First-principles data

Calculations on AgAuS2 (C2/m) (+1.5% biaxial strain in the (010) plane) with r²SCAN+D3(BJ) yield a calculated band gap of 0.0 eV. Calculations on GaFe7 (I4/mmm, tetragonal) with GGA-PBEsol yield a calculated band gap of 0.0 eV. Calculations on Mg2CaCs2Te4 (C2/m, monoclinic) with r²SCAN yield a density of 4.134 g/cm³, a mean distance to the nearest neighbour of 3.067 Å, a lattice constant a of 17.50 Å, a lattice constant b of 4.639 Å, a lattice constant c of 9.010 Å and a β of the conventional cell of 108.2 °. Calculations on AlIrNbLi (P-42m, tetragonal) (+0.8% biaxial strain parallel to (100)) with r²SCAN yield a calculated band gap of 0.0 eV. Calculations on PtTiHf2Se8 (P2/m, monoclinic) (at 2 GPa) with vdW-DF-cx yield a calculated band gap of 0.0 eV. With r²SCAN, we obtain for Al4Sc2InN7 (R3m, rhombohedral) (-2% biaxial strain parallel to (0001)) a mean electron mass of 0.48 m_e. Calculations on WMnBaO6 (P312, trigonal) with BEEF-vdW yield a net moment of 0.3 μB/atom. Calculations on NiPt2Fe (P4/mmm, tetragonal) (uniaxially strained by +0.5% along [100]) with GGA-PBEsol yield a volume of 13 Å³/atom. With r²SCAN, we obtain for InNi3 (P63/mmc, hexagonal) a volume of 13 Å³/atom. With LDA, we obtain for ordered SrZnIn0.5Ga2.5 (C2, monoclinic) (remark: doubtful: it includes the strain energy of another functional's geometry) an energy of formation of -0.4 eV/atom. With LDA, we obtain for magnesium sesquicarbide (Pnnm, orthorhombic) a volume of 12 Å³/atom. With HSE06, we obtain for Sb8O8Te3S (P4/mmm) a density of states within about 0.4 eV of the Fermi level of 0.052 states/eV per atom. Calculations on AlLaO (P4/nmm, tetragonal) (-1% biaxial strain parallel to (001)) with GGA-PBEsol yield a volume of 22 Å³/atom. With rVV10, we obtain for C14H8ClNO2 (P212121) a lowest optical phonon at the zone centre (negative if imaginary) of 20.86 cm⁻¹. Calculations on Ga5IrU (P4/mmm, tetragonal) with r²SCAN yield a net moment of 0.0 μB/atom. With HSE12s, we obtain for Ti3C2O (C2/m) a density of states within about 0.4 eV of the Fermi level of 0.257 states/eV per atom.